Q: What does PBEsol give for Mg5SSeTe3 (space group R3m, rhombohedral)?
A: The orientationally averaged effective hole mass (harmonic average) is 0.497 m₀.

Q: What does AK13 give for zinc silicon nitride (space group I-42d, tetragonal) (+1% (001) biaxial strain, out-of-plane dimension fixed)?
A: The calculated E_gap is 3.8 eV.

Task: estimate the TASK result for HgAg2GeTe4 (space group I-42m, tetragonal) (remark: doubtful: the gap is so narrow that the bands may be crossed or inverted).
Answer: calculated lowest direct band-gap energy E_dir 0.042 eV

Q: What does r²SCAN give for half-Heusler CuMgSb?
A: The bulk elastic modulus is 75 GPa.

Task: estimate the r2SCAN+D3(BJ) result for Pt2Se3Te (space group P3m1, trigonal) (uniaxial [1-100] strain of +2%).
Answer: cell parameter a 3.872 Å, lattice constant c 10.16 Å, theoretical density 9.626 g/cc, ⟨dNN⟩ 2.559 Å, shortest Se–X distance (X in the first shell) 2.534 Å and maximum distance from Se to its first-shell neighbors 2.580 Å

Q: What does PBEsol give for Al7ScN8 (space group P3m1, trigonal)?
A: The volume is 11 Å^3/atom.

Task: estimate the PBEsol result for Li2BaSnO4 (space group I-42m) (on the lattice of Li2BaGeO4).
Answer: lowest zone-center optical phonon frequency (negative if imaginary) 135.5 1/cm, mean high-frequency relative permittivity 3.896, direction-averaged n(0) 1.974 and birefringence Δn (ne − no) 0.054

Task: estimate the PET-MAD-S 1.6 (machine-learned potential) result for Ca2Ag8ZnHg (space group P-6m2).
Answer: volume 21 Å^3/atom

Q: What does HSE06 give for ZnPdAu2 (space group P4/mmm, tetragonal)?
A: The calculated E_gap is 0.0 eV.

Task: estimate the HSE06 result for PtNiCu2 (space group P4/mmm, tetragonal) (in the Cu2NiCo lattice).
Answer: calculated E_gap 0.0 eV

Q: What does LDA give for Al2Te5 (space group Cmc21, orthorhombic) (under biaxial strain of +1% in the (001) plane)?
A: The strain energy is 1.102 meV/atom and the avg. in-plane stress (+ = tension) is 0.555 GPa.

Task: estimate the PBEsol result for TiLi3KS4 (space group P-43m, cubic).
Answer: lowest zone-center optical phonon frequency (negative if imaginary) 102.0 1/cm, mean high-frequency relative permittivity 3.438, lattice thermal conductivity at 300 K, averaged over x, y and z 2.075 W/(m·K), mean κ_lat of the monoisotopic crystal at T = 300 K 2.072 W/(m·K), direction-averaged n(0) 1.854 and birefringence Δn (ne − no) 0.000

Q: What does vdW-DF-cx give for WZrS4 (space group P-6m2, hexagonal)?
A: The mean density of states in a window of roughly ±0.2 eV centred on EF is 0.281 states/eV per atom.

Task: estimate the WC result for AlGa2NP2 (space group Imm2, orthorhombic) (at p = 4 GPa).
Answer: calculated E_gap 0.4 eV

Q: What does r²SCAN give for PbSnIn2 (space group I-4m2, tetragonal) (uniaxial [010] strain of +1%) (remark: without LO-TO splitting)?
A: The highest phonon wavenumber at q = 0 (without LO–TO splitting) is 97 1/cm.

Task: estimate the r²SCAN result for potassium hexafluorostannate (space group P-31m, trigonal) (remark: without LO-TO splitting).
Answer: highest phonon wavenumber at q = 0 (without LO–TO splitting) 568 1/cm

Q: What does PBEsol give for Cd3PCl3 (space group Pm)?
A: The lowest zone-center optical phonon frequency (negative if imaginary) is 31.08 1/cm.

Task: estimate the HISS result for InFrSe2 (space group R-3m, rhombohedral).
Answer: C13 24.43 GPa, C33 81.55 GPa, C44 19.62 GPa, Poisson's ratio (Voigt–Reuss–Hill average) 0.311, polycrystalline P-wave velocity 3.134 km s⁻¹ and polycrystalline transverse sound velocity 1.640 km s⁻¹

Q: What does r2SCAN+D3(BJ)+SOC give for TaPt2S3TeSe2 (space group Cm)?
A: The mean density of states in a window of roughly ±0.4 eV centred on EF is 0.357 states/eV per atom.

Task: estimate the PBEsol result for Na2Cs2SeTe (space group P4mm, tetragonal).
Answer: volume 36 Å^3/atom

Task: estimate the AM05 result for magnesium cyanamide (space group R-3m, rhombohedral) (at p = 12 GPa).
Answer: calculated E_gap 3.5 eV

Q: What does HSE06 give for PbLu (space group Cmcm, orthorhombic) (remark: without LO-TO splitting)?
A: The highest phonon wavenumber at q = 0 (without LO–TO splitting) is 126 1/cm.

Q: What does PBEsol give for lithium potassium tungstate (space group I-4, tetragonal)?
A: The lowest zone-center optical phonon frequency (negative if imaginary) is 93.91 1/cm, the mean high-frequency relative permittivity is 2.631, the direction-averaged n(0) is 1.622 and the birefringence Δn (ne − no) is 0.010.

Task: estimate the WC result for AlGa4Sb5 (space group Imm2, orthorhombic) (+6.75% [001]/[010] shear strain).
Answer: strain energy 15.66 meV/atom and shear stress component 2.558 GPa